{"formula": "Al3Sc", "sg": "Pm-3m", "case": "L12, (001)[100] shear, remaining stress components relaxed to zero", "xc": "DFT (r2SCAN)", "remark": "not checked against measurements; in r2SCAN an instability sets in before the peak; the crystal gives way abruptly", "shear strain (engineering) at peak stress [%]": 29.8}
{"formula": "SiC", "sg": "P63mc", "case": "6H, (0001)[2-1-10] shear, all other stress components relaxed", "xc": "DFT-PBEsol", "remark": "not checked against measurements", "shear strain (engineering) at peak stress [%]": 28}
{"formula": "GeTe", "sg": "R3m", "case": "polar rhombohedral phase, resolved shear on (0001) in [-12-10], other stresses zero", "xc": "DFT-PBEsol", "remark": "not checked against measurements; the functionals may not fail in the same way; the crystal gives way abruptly", "shear strain (engineering) at peak stress [%]": 1.92}
{"formula": "CdTe", "sg": "F-43m", "case": "(111)[-1-12] shear loading, all other σij = 0", "xc": "DFT (r2SCAN)", "remark": "not checked against measurements; in r2SCAN an instability sets in before the peak", "shear strain (engineering) at peak stress [%]": 38.5}